r²SCAN gives TaReGe (Ima2) a density of 15.62 g/cm³, an energy above competing phases of 116 meV/atom, a cohesive energy of 6.68 eV/atom and a states at Fermi level of 0.32 per eV per atom.
r²SCAN predicts that NiIr₂ (P4/mmm) has a density of 18.85 g/cm³, a cohesive energy of 6.26 eV/atom and a states at Fermi level of 1.03 per eV per atom.
GGA-PBE gives Li₆TmIr₂ (P3̄m1) a density of 6.55 g/cm³, an energy above competing phases of 95 meV/atom and a states at Fermi level of 0.23 per eV per atom.
r2SCAN+U+rVV10 gives KMn₂O₃(OH) (P1̄) a density of 4.04 g/cm³ and an energy above competing phases of 40 meV/atom.
r²SCAN predicts that LiSc₂NbO₆ (R3) has a density of 4.18 g/cm³, an energy above competing phases of 32 meV/atom and a cohesive energy of 6.61 eV/atom.
r2SCAN+rVV10 gives Tl₂CdSe₂ (Ibam) a density of 7.44 g/cm³, an energy above competing phases of 56 meV/atom and a cohesive energy of 2.78 eV/atom.
r²SCAN gives BiThTiTaO₈ (I4̄) a density of 8.36 g/cm³, an energy above competing phases of 51 meV/atom and a cohesive energy of 6.67 eV/atom.
r2SCAN+U gives Cs₂NiF₅ (P4/mmm) a density of 4.17 g/cm³ and an energy above competing phases of -16 meV/atom.